Crystal	Space group	Functional	Result
InZnCo	Pmmm, no. 47	DFT (r2SCAN)	unsigned quadrupole coupling constant (QCC) of Zn 28.0 MHz; frequency of the uppermost Zn NQR line 7.98 MHz; electric field gradient V<sub>zz</sub> at In 25.3 ×10²¹ V/m²; EFG asymmetry parameter η at the In site 0.60; unsigned quadrupole coupling constant (QCC) of In 472 MHz; frequency of the uppermost In NQR line 76.3 MHz
MnZn<sub>2</sub>SbO<sub>6</sub>	P2<sub>1</sub>/m, no. 11	r²SCAN+U	magnetization M 0.00 Bohr magnetons per atom